Simulation summary

When a pair made of substitutional beryllium on the gallium site and a nitrogen monovacancy in wurtzite gallium nitride (charge +1, spin 1/2, about C3v symmetry, nucleus: Ga with 3 N at 1.90 to 1.91 Å, with the most spin, mean of 3 alike) is calculated with r²SCAN on HSE06 geometries (remark: this charge is never the stable one; the isotropic part lacks core polarization; in a test radical the isotropic part was over 25% off the all-electron value), the A_iso(⁶⁹Ga) is 175 MHz and the ⁶⁹Ga anisotropic hyperfine parameter b (A∥ = a + 2b) is 35.5 MHz.